compound	space group	functional	remark	formation energy [eV per atom]
ZrCuGaAl	Pmmm	PBEsol	-	-0.47
NaLi2SbBr6	R-3	r²SCAN+D3(BJ)-ATM	-	-1.48
BaPdAgGa	R3m	r2SCAN	-	-0.49
CrWCl5F	P1	PBEsol	not the ground state	-1.04
Rh3Pt3Au2Zn4	I4/mmm	PET-OMAD-S (machine-learned potential)	-	-0.28
MoSi2-type Ti2Pd	-	PBEsol	-	-0.46
Ca3Hf2ZrSb6	Cm	PET-MAD-S 1.6 (machine-learned potential)	-	-0.89
Ca4Ru3IrGa2Si2	Fmm2	r2SCAN	-	-0.63
ordered TiS0.5Se0.5Te	Pm	optB88-vdW	-	-1.12
ordered In0.25Al0.75Sb0.25As0.75	P3m1	LDA	-	-0.30
AuSbSe2	R-3m	rSCAN	doubtful: it includes the strain energy of another functional's geometry	-0.07
ZrAgCu4	F-43m	LDA	doubtful: it includes the strain energy of another functional's geometry	-0.18
ordered Al0.25In0.75P0.75As0.25	Pm	LDA	-	-0.28
Cd3ZnS3Te	Pm	HSE06	-	-0.75
Zn7Al	P-6m2	PET-MAD-S 1.6 (machine-learned potential)	-	0.02
ScCu2Al	Fm-3m	PBEsol	-	-0.43
Ba3Sb2O8	R-3m	MACE-MPA-0 (machine-learned potential)	-	-2.27
MoRu3	P63/mmc	HSE06	-	-0.07
LaAgGa2	R-3m	r2SCAN	-	-0.52
ordered In0.6Al0.4N	R3m	HSE06	-	-0.42
BaSr2Pb3Se6	C2/m	PET-MAD-S 1.6 (machine-learned potential)	-	-1.53
VMo3N4	P-6m2	HSE06	doubtful: it includes the strain energy of another functional's geometry	-0.61
Al3AsSb2	Imm2	PBEsol	-	-0.21
Mg2AuSn	P4/mmm	r2SCAN	-	-0.35
WIn2SbO8	Cmmm	PBEsol	-	-1.74
HfZrMoIr	P4mm	RPA@r²SCAN	-	-0.53
Ta3VWCr	Imm2	rVV10	doubtful: it includes the strain energy of another functional's geometry	0.05
Ti4NbV3Si4	I-42m	SevenNet-l3i5 (machine-learned potential)	-	-0.64
ordered ZrS0.5Se0.5Te	P3m1	r²SCAN+rVV10	-	-1.39
NaSrInF6	P312	PBEsol	-	-3.05
Lu3Y2GaN6	P-6m2	GAM	doubtful: it includes the strain energy of another functional's geometry	-0.79
Rb2LiBi	Cmcm	HSE06	-	-0.47